We ran optB88-vdW//r²SCAN+rVV10 on bis(ethylbenzene)molybdenum adsorbed on a full inhibitor layer of bis(dimethylamino)dimethylsilane (bound by SiMe2(NMe2)2 + H* → SiC4H12N* + C2H7N; 2.1 per nm²) on amorphous SiO₂ with 4.1 OH/nm² (1.45 nm² supercell) (remark: not checked against measurements; one patch of a glass that a learned potential made; the slab has a lower form) and found that its adsorption energy of the intact molecule, negative when bound is -1.06 eV.

We ran r²SCAN+rVV10 on a freestanding HfO₂ membrane with (111) faces and 5 cation layers, derived from the polar oIII polymorph (Pca2_1) (c as the polar axis, uptake of 1 HCl per surface in a 45 Å² cell) (remark: not checked against measurements; includes the effect of the field from its faces' net charge) and found that its surface excess energy per unit area relative to the parent crystal and gaseous HCl at 0 K, averaged over both sides is 1.038 J/m², its energy with respect to the bulk monoclinic (P21/c) phase and isolated HCl at 0 K is 335.9 meV per cation and its integral adsorption energy per HCl, starting from the uncovered film (negative for exothermic uptake) is -2.032 eV.

When the aqueous-phase ligand substitution [Pt(H₂O)₄]²⁺ + C₂O₄²⁻ → [Pt(C₂O₄)(H₂O)₂] + 2 H₂O (ligand, in any protonation state: oxalate) is calculated with r²SCAN-D4/SMD//B3LYP-D4 with 12 explicit outer waters (remark: the same calculation in ωB97M-V/SMD missed its lab check; the method's mean absolute error on like measurements is 1.9 log units), the log10 K_assoc at T = 25 °C is 11.0.

When InGaZnO₄ (R3m) with [Zr_In] = 7.7×10²⁰ cm⁻³ (6.25% of all In sites) (periodically doped crystal, Ga and Zn segregated by layer, neutral dopants, cell held at the pristine r2SCAN size and shape, no spin-orbit interaction) is calculated with r2SCAN meta-GGA (remark: not checked against measurements), the EF − E_CBM of the pure host at equal electron concentration with a homogeneous compensating background charge is 1.003 eV.